Computed values

Sc<sub>3</sub>GaO (scandium gallium oxide) in Pm-3m; r2SCAN; modulus of rigidity (G) 74.0 GPa; E 182 GPa; Poisson's ratio 0.23; density ρ 4.49 g/cc; bulk modulus 113 GPa; universal elastic anisotropy index 0.01
Y-Ni-Zn compound Y<sub>4</sub>Ni<sub>3</sub>Zn in Pmm2; r2SCAN; modulus of rigidity (G) 22.0 GPa; E 60.0 GPa; Poisson's ratio 0.37; density ρ 5.96 g/cc; bulk modulus 74.5 GPa; universal elastic anisotropy index 0.72
ScPt<sub>6</sub>Sb (scandium platinum antimonide) in P4/mmm; r2SCAN; modulus of rigidity (G) 63.5 GPa; E 173 GPa; Poisson's ratio 0.36; density ρ 17.2 g/cc; bulk modulus 214 GPa; universal elastic anisotropy index 0.24
Sr-Y-Pd compound SrY<sub>2</sub>Pd<sub>3</sub> in P4/mmm; r2SCAN; modulus of rigidity (G) 27.6 GPa; E 73.1 GPa; Poisson's ratio 0.32; density ρ 7.09 g/cc; bulk modulus 69.5 GPa; universal elastic anisotropy index 0.30
Ni2InGa in P63/mmc; r2SCAN; modulus of rigidity (G) 69.5 GPa; E 179 GPa; Poisson's ratio 0.29; density ρ 8.81 g/cc; bulk modulus 138 GPa; universal elastic anisotropy index 0.04
C<sub>8</sub>H<sub>6</sub>Br<sub>2</sub>Cl<sub>2</sub>CuN<sub>4</sub> in P2<sub>1</sub>/c; r2SCAN+rVV10; modulus of rigidity (G) 8.2 GPa; E 21.0 GPa; Poisson's ratio 0.28; density ρ 2.48 g/cc; bulk modulus 14.1 GPa; universal elastic anisotropy index 2.6
Nb-Pt-Al compound Nb<sub>6</sub>PtAl in Pm-3; r2SCAN; modulus of rigidity (G) 85.4 GPa; E 223 GPa; Poisson's ratio 0.31; density ρ 9.34 g/cc; bulk modulus 192 GPa; universal elastic anisotropy index 0.32
LaMg2SnN in P4/mmm; r2SCAN; modulus of rigidity (G) 54.6 GPa; E 133 GPa; Poisson's ratio 0.22; density ρ 5.13 g/cc; bulk modulus 77.5 GPa; universal elastic anisotropy index 0.97
Mo-Rh-Pt compound MoRh<sub>2</sub>Pt<sub>4</sub> in C2/m; r2SCAN; modulus of rigidity (G) 120 GPa; E 315 GPa; Poisson's ratio 0.31; density ρ 17.4 g/cc; bulk modulus 279 GPa; universal elastic anisotropy index 0.32
Sr<sub>2</sub>Ga<sub>2</sub>O<sub>5</sub> (strontium gallium oxide) in Pbca; r2SCAN; modulus of rigidity (G) 44.9 GPa; E 113 GPa; Poisson's ratio 0.26; density ρ 5.08 g/cc; bulk modulus 78.8 GPa; universal elastic anisotropy index 0.52
dicesium sodium ferricyanide in P2<sub>1</sub>/c; r2SCAN; modulus of rigidity (G) 7.7 GPa; E 20.6 GPa; Poisson's ratio 0.33; density ρ 2.65 g/cc; bulk modulus 20.6 GPa; universal elastic anisotropy index 1.1
Au<sub>2</sub>AlTe<sub>3</sub> (gold aluminum telluride) in Cc; r2SCAN+rVV10; modulus of rigidity (G) 13.2 GPa; E 37.0 GPa; Poisson's ratio 0.40; density ρ 7.52 g/cc; bulk modulus 60.0 GPa; universal elastic anisotropy index 1.5
Ti<sub>3</sub>CS in Cmcm; r2SCAN; modulus of rigidity (G) 109 GPa; E 270 GPa; Poisson's ratio 0.24; density ρ 4.83 g/cc; bulk modulus 172 GPa; universal elastic anisotropy index 0.33
YNi4Sn in F-43m; r2SCAN; modulus of rigidity (G) 48.9 GPa; E 132 GPa; Poisson's ratio 0.35; density ρ 8.58 g/cc; bulk modulus 149 GPa; universal elastic anisotropy index 0.16
CaCr<sub>2</sub>Se<sub>4</sub> (calcium chromium selenide) in P2/m; r2SCAN; modulus of rigidity (G) 35.5 GPa; E 87.7 GPa; Poisson's ratio 0.24; density ρ 4.77 g/cc; bulk modulus 54.1 GPa; universal elastic anisotropy index 0.74
Ti<sub>4</sub>MoC<sub>5</sub> (titanium molybdenum carbide) in R-3m; r2SCAN; modulus of rigidity (G) 207 GPa; E 499 GPa; Poisson's ratio 0.20; density ρ 5.68 g/cc; bulk modulus 282 GPa; universal elastic anisotropy index 0.03